{"formula": "amorphous In-Zn-O with In:Zn = 1:3", "case": "Zn atom (bonded to 4 O at 1.93 to 1.97 Å), defect-free, quenched sample 1", "xc": "HSE06 on r2SCAN geometries", "remark": "such values missed their lab check; a learned potential made the glass", "quadrupole coupling C_Q of ⁶⁷Zn [MHz]": -12.1}
{"formula": "non-crystalline InGaZnO4 formed by cooling at 3 kelvin per picosecond", "case": "Zn atom (bonded to 4 O at 1.92 to 2.04 Å), defect-free, quenched sample 3", "xc": "r2SCAN with semicore states", "remark": "such values missed their lab check; a learned potential made the glass", "quadrupole coupling C_Q of ⁶⁷Zn [MHz]": -24.8}